compound  symmetry  system  functional  remark  result
Zr4PdPtSi4  C2/m  -  DFT-PBEsol  -  formation energy per atom -1.1 eV atom⁻¹
ordered Li3Sb0.25As0.75  Pm-3m  -  PET-OMat-S+D3(BJ) (machine-learned potential)  -  formation energy per atom -0.8 eV atom⁻¹
Ba3Sr  Fm-3m  -  AM05  -  formation energy per atom 0.0 eV atom⁻¹
Mg10GdY  C2/m  -  DFT-PBEsol  -  cell volume per atom 24 Å3/atom
HgPO2I  P21/m  -  rVV10  doubtful: it relaxed to a cell whose proportions differ from the given one's by over 8%  directionally averaged hole effective mass (harmonic mean) 1.077 m₀; highest zone-center phonon frequency of the computed cell 861.6 cm⁻¹
ScZr4Cd  Cmmm  using the ScZr4In cell parameters  DFT-PBEsol  -  calculated band-gap energy 0.0 eV
InAlPAs  R3m  -  DFT-PBEsol  -  lowest ω_opt(Γ) (< 0 if imaginary) 59.79 cm⁻¹; directionally averaged lattice thermal conductivity κ_L at 300 K 32.00 W/(m K); 300 K lattice thermal conductivity (LTC) transverse to the c axis 34.52 W/(m K); lattice thermal conductivity in the c direction at 300 K 26.98 W/(m K); isotopically pure lattice thermal conductivity κ_pure at 300 K, averaged over x, y and z 32.10 W/(m K)
Li2Be2PAs  P4mm  -  DFT-r2SCAN  doubtful  lattice thermal conductivity in the c direction at 300 K 4.300 W/(m K)